Crystal	System	Functional	Remark	Segregation energy from a substitutional site in bulk Ru (negative if bound) (most stable site) [eV]
Mo at the (11-23)[1-100] symmetric tilt grain boundary in hcp Ru	one solute atom per 0.83 nm²	RPBE	the same calculation in r2SCAN missed its lab check	-0.30